Calculated properties

We ran GGA-PBE on B2 ruthenium monosilicide (-2% uniaxial strain along [110]) and found that its energy relative to the unstrained cell is 3.211 meV/atom and its uniaxial stress, positive in tension is -4.447 GPa.

We ran PW91 on NaNbO3 (R3m) (+1.5% biaxial strain in the (0001) plane, other dimensions held) and found that its energy relative to the unstrained cell is 5.695 meV/atom and its mean in-plane stress, positive in tension is 4.627 GPa.

We ran PET-OMAD-S (machine-learned potential) on tetragonal strontium titanium trioxide (I4/mcm) (+4.5% shear strain between [110] and [001]) and found that its energy relative to the unstrained cell is 7.716 meV/atom and its shear stress is 4.772 GPa.

When GeN8Si5 (I-4) (-0.8% biaxial strain in the (001) plane) is calculated with GGA-PBEsol, the energy relative to the unstrained cell is 1.354 meV/atom and the mean in-plane stress, positive in tension is -2.635 GPa.

When PbSSeSn (Pmm2) (-2.25% biaxial strain in the (001) plane, other dimensions held) is calculated with LDA, the energy relative to the unstrained cell is 11.80 meV/atom and the mean in-plane stress, positive in tension is -3.467 GPa.

We ran GGA-PBE on γ-TeO2 (P212121) (+1.6% uniaxial strain along [100]) and found that its energy relative to the unstrained cell is 0.287 meV/atom and its uniaxial stress, positive in tension is 0.636 GPa.

When Co7Rh (C2/m) (-1% uniaxial strain along [001]) is calculated with PET-OMat-S (machine-learned potential), the energy relative to the unstrained cell is 0.866 meV/atom and the uniaxial stress, positive in tension is -2.357 GPa.

When C3NbTa2 (Immm) (+1.8% shear strain between [100] and [010]) is calculated with PET-OMat-S (machine-learned potential), the energy relative to the unstrained cell is 1.480 meV/atom and the shear stress is 2.417 GPa.

We ran MACE-MPA-0+D3(BJ) (machine-learned potential) on Bi2S3Sb2Te3 (Cm) (+1% biaxial strain in the (010) plane) and found that its energy relative to the unstrained cell is 0.966 meV/atom and its mean in-plane stress, positive in tension is 0.518 GPa.

When GeSi (Pmma) (-2% biaxial strain in the (010) plane) is calculated with GFN1-xTB (tight binding), the energy relative to the unstrained cell is 8.539 meV/atom and the mean in-plane stress, positive in tension is -2.885 GPa.

When tetragonal hafnium(IV) oxide (-3% biaxial strain in the (001) plane) is calculated with GGA-PBE, the energy relative to the unstrained cell is 37.66 meV/atom and the mean in-plane stress, positive in tension is -18.83 GPa.

We ran GFN1-xTB (tight binding) on wurtzite beryllium telluride (+1.5% uniaxial strain along [11-20]) and found that its energy relative to the unstrained cell is 2.249 meV/atom and its uniaxial stress, positive in tension is 2.236 GPa.

When europium digermanide (P6/mmm) (+1% biaxial strain in the (0001) plane) is calculated with PET-OMat-S (machine-learned potential), the energy relative to the unstrained cell is 1.777 meV/atom and the mean in-plane stress, positive in tension is 1.092 GPa.

We ran PET-OMat-S+D3(BJ) (machine-learned potential) on La3NbO7 (Cmcm) (+3% biaxial strain in the (001) plane) and found that its energy relative to the unstrained cell is 19.64 meV/atom and its mean in-plane stress, positive in tension is 6.661 GPa.

When pentlandite nonacobalt octasulfide (-3% uniaxial strain along [001], other dimensions held) is calculated with PET-OMat-S (machine-learned potential), the energy relative to the unstrained cell is 8.303 meV/atom and the uniaxial stress, positive in tension is -6.861 GPa.

We ran GFN1-xTB (tight binding) on Co4GeSi3 (R3) (-2% biaxial strain in the (10-10) plane) and found that its energy relative to the unstrained cell is 8.765 meV/atom and its mean in-plane stress, positive in tension is -6.172 GPa.

We ran GGA-PBE on Al5Cu2Ni3 (P4/mmm) (+3% uniaxial strain along [110]) (remark: doubtful) and found that its energy relative to the unstrained cell is 5.477 meV/atom.

We ran r²SCAN on Al2NP (P3m1) (+0.75% biaxial strain in the (0001) plane) and found that its energy relative to the unstrained cell is 1.304 meV/atom and its mean in-plane stress, positive in tension is 1.817 GPa.

We ran rigid-ion Morse (force field) on TiSnO4 (Pnc2) (-2.4% uniaxial strain along [010], other dimensions held) and found that its energy relative to the unstrained cell is 6.527 meV/atom and its uniaxial stress, positive in tension is -7.955 GPa.

We ran PET-OMat-S (machine-learned potential) on ZnCdSeTe (Pmm2) (-1% uniaxial strain along [010]) and found that its energy relative to the unstrained cell is 0.467 meV/atom and its uniaxial stress, positive in tension is -0.515 GPa.

We ran PET-OMat-S (machine-learned potential) on In3GaAsSb3 (Cm) (-1.5% uniaxial strain along [100]) and found that its energy relative to the unstrained cell is 1.643 meV/atom and its uniaxial stress, positive in tension is -1.044 GPa.

We ran MACE-MPA-0 (machine-learned potential) on Co6Ge6Ti (P6/mmm) (-4.5% biaxial strain in the (0001) plane) and found that its energy relative to the unstrained cell is 68.08 meV/atom and its mean in-plane stress, positive in tension is -19.88 GPa.

When Mn6InGaC2 (P4/mmm) (+3% biaxial strain in the (001) plane) is calculated with MACE-MPA-0 (machine-learned potential), the energy relative to the unstrained cell is 19.00 meV/atom and the mean in-plane stress, positive in tension is 7.852 GPa.

When Al2CuIr (P4/mmm) (-2% biaxial strain in the (100) plane) is calculated with PET-OMat-S (machine-learned potential), the energy relative to the unstrained cell is 6.497 meV/atom and the mean in-plane stress, positive in tension is -3.379 GPa.